DFT results

Calculations on a wurtzite-phase Al0.67Sc0.33N(0001) layer between two molybdenum (110) contacts held at the same potential (8 cation planes thick, ordered alloy with zigzag chains of the rarer cation, bcc Mo strained to fit the film, abrupt single-domain model, with 1 N removed and 1 O added for each outermost cation at its top interface, polarized toward the top interface) with RPBE on r²SCAN+rVV10 geometries (remark: not checked against measurements) yield a Φn(top interface) − Φn(stoichiometric top interface) of -0.50 eV.
Calculations on zirconium at the tin position in inverse spinel SnZn2O4 (P4_122, No. 91) (dopant-favourable growth limit, (Δμ_Zr, Δμ_Sn) = (-9.04, -3.41) eV with respect to the elements) with r²SCAN with HSE06 band edges (remark: not checked against measurements) yield a formation energy E_f of the defect with charge 0 for a Fermi level at the top of the valence band of 0.71 eV and an energy of defect formation with the Fermi level at the gap centre of 0.71 eV.
With PBEsol, we obtain for the band of the antisymmetric C-H stretch of CH3 bonded to Si (the higher in wavenumber of 2 such; one mode per cell) at the reacting site after the step SiMe3(NMe2) → SiMe3* + NMe2* on bare hexagonal La2O3(0001) (computational cell 1.2 nm² in area) (remark: such values missed their lab check in r2SCAN+rVV10; the product may have lower forms) an ω_harm of 3043 cm-1.
Calculations on SiCl3CH3 adsorbed on Co/Si-terminated CoSi2(110) with r²SCAN+rVV10//rev-vdW-DF2 (remark: the same calculation in rev-vdW-DF2 missed its lab check) yield an adsorption energy ΔE_ads (exothermic negative) of -0.53 eV and a formation energy relative to CH4(g), SiH4(g), HCl(g) and H2(g) of -3.02 eV.
Calculations on a Zn atom (bonded to 3 O and 1 H; to 5 O without the defect; 1.73 Å from the defect) at an O vacancy holding one H (charge -1; as H on metal; the missing O was bonded to 1 Ga and 3 Zn; nearest metals Zn at 1.9 Å, Zn at 2.0 Å, Ga at 2.1 Å, Zn at 2.7 Å and Ga at 2.8 Å) in amorphous In-Ga-Zn oxide (In:Ga:Zn = 1:3:6) with r²SCAN (remark: such values missed their lab check; a learned potential made the glass; metals trap two of the electrons, and in HSE06 such forms are almost never as stable as charge +1) yield a ⁶⁷Zn C_Q of -20.9 MHz and an electric field gradient asymmetry parameter of 0.38.
Calculations on solid Er(C9H15O2)3(bipy) (C9H15O2 has SMILES CC(C)C(=O)C=C([O-])C(C)C) (molecular crystal, space group P-1, 4 formula units per primitive cell) with r²SCAN-D4//rev-vdW-DF2 (remark: the same calculation in rev-vdW-DF2 missed its lab check on differences between like compounds) yield an electronic sublimation energy (no vibrational corrections) of 170.5 kJ/mol, a ΔH_subl at 298 K (est., static energy less 2RT) of 165.5 kJ/mol and a D4 dispersion contribution to the static sublimation energy of 123.3 kJ/mol.
With DD-r²SCAN, we obtain for titanium at the aluminum position in AlAs (ground-state configuration in each charge state) (remark: not checked against measurements) an isotropic elastic dipole in charge state -1 with the Fermi level at the VBM (positive for lattice expansion) of 4.6 eV.
With PBEsol on HSE06 geometries, we obtain for a pair made of gallium at the silicon position and sulfur at the oxygen position in alpha-quartz SiO2 (charge 0, spin 1/2, about C1 symmetry, nucleus: O with 1 Si at 1.59 Å and 1 Ga at 1.79 Å, 2.89 Å from the atom with the most spin) a ¹⁷O Fermi contact term of -12.4 MHz, an electron–nuclear dipolar coupling constant T for ¹⁷O (A∥ = A_iso + 2T) of -14.0 MHz, a nuclear quadrupole coupling constant of ¹⁷O of -4.11 MHz and a net unpaired spin inside the atomic Voronoi polyhedron of 0.088 electrons.
Calculations on an ordered monolayer of the amine C4H11N (R-NH2 → RNH2*, R = butyl) on pristine (001) facet of monoclinic-phase ZrO2 (molecular coverage 3.73 nm⁻², 1 per periodic cell) with rev-vdW-DF2 yield a number of gauche defects in the chains of 0 per cell, a ⟨N_bonds⟩ (molecule–surface) of 1 per molecule and an adsorbate–surface N–Zr bond length of 2.40 Å.
Calculations on cubic SrF2 (Fm-3m, No. 225) (fluorite structure, (111)[11-2] shear, other stress components relaxed) with PBEsol (remark: past the first instability in r2SCAN) yield a true shear stress at a shear strain of 24.5% of 8.68 GPa, a true shear stress at a shear strain of 28% of 9.46 GPa and a true shear stress at a shear strain of 31.5% of 9.12 GPa.
Calculations on a pair made of silicon at the aluminum position and titanium at the aluminum position in AlN (charge -1, spin 3/2, about C1 symmetry, nucleus: Al with 4 N at 1.80 to 1.90 Å, 3.19 Å from the atom with the most spin) with r²SCAN on HSE06 geometries (remark: the isotropic part lacks core polarization) yield an a_iso(²⁷Al) of 16.2 MHz and a b(²⁷Al) = (A∥ − A_iso)/2 of 0.79 MHz.
Calculations on H2 adsorbed on Mo(321) precovered with 3.6 N(CH3)2 per nm² (1.11 nm² cell) with rev-vdW-DF2 (remark: an adsorbed state may be short-lived; it may split as it lands) yield a shortest adsorbate-to-substrate H–Mo bond distance of 1.89 Å and a H–H bond length in the adsorbate of 0.89 Å.
With rev-vdW-DF2 on r²SCAN+rVV10 geometries, we obtain for the reaction Si-O + H2S → Si-SH + H-O of one molecule with one Si-O bond in organosilica glass (SiCOH) with Si:CH3 = 3:1 (model composition Si30C10O55H30) (site selected as typical, Si–O distance 1.62 Å, first shell of 4 O for the attacked Si and 2 Si for the leaving O, Si–O–Si = 136°) (remark: barely checked against measurements; the glass is a bond-switching model; probably about 0.2 eV too low, to judge by coupled cluster on molecules; the highest of 2 saddles) an ETS (vs. free gas + empty glass) of 1.70 eV and an activation energy relative to the molecule's lowest-energy state next to the bond of 2.10 eV.
Calculations on the reaction Al(CH3)3* → Al(CH3)2* + CH3* on Al-terminated θ-CuAl2(001) precovered with 3.8 (Cp) per nm² (slab area 1.83 × 10⁻¹⁴ cm² per cell) with harmonic transition-state theory on r²SCAN+rVV10//rev-vdW-DF2 (remark: the same calculation in rev-vdW-DF2 missed its lab check on clean surfaces' barriers; the barrier may be far too high, as the path may not begin at the reactant's lowest pose; the surface itself rearranges; the layer rearranges into a higher form than its reference, and a lower one may exist; the search may have missed a lower arrangement of the layer) yield a common logarithm of the reaction probability per surface collision from the gas phase at 300 °C, layer blocking not included of -11.9.
With rev-vdW-DF2, we obtain for a bilayer of GaSe-type GaInSe2 (Se-In-Ga-Se from the bottom) on ZrSe2 in AbC CbbC stacking (bottom-up stacking notation, uppercase anions, strained into a commensurate 1×1 cell) (remark: not checked against measurements) a Δφ (electrostatic potential in vacuum, above minus below) of 358.2 mV.
With DD-PBE0 on HSE06 geometries, we obtain for a pair made of aluminum at the zirconium position and tungsten at the hafnium position in ZrHfO4 (Pc, No. 7) (polar orthorhombic phase, Hf and Zr in alternate (001) planes, charge -3, spin 1, about C1 symmetry, nucleus: O with 1 Al at 1.83 Å, 1 W at 2.09 Å and 1 Zr at 2.12 Å, 2.09 Å from the atom with the most spin) (remark: the sign means little, as η is near 1) a nuclear quadrupole coupling constant of ¹⁷O of 2.95 MHz.